{"formula": "CuAl2", "sg": "I4/mcm", "case": "I trapped at a vacancy of Cu, I next to 3 Cu and 10 Al, one Al atom moved from its own site to a site of Cu", "xc": "DFT (r2SCAN)", "shortest I-Cu distance [Å]": 2.62, "shortest I-Al distance [Å]": 2.79, "distance of I from the nearest ideal Al site (a vacated one) [Å]": 0.23}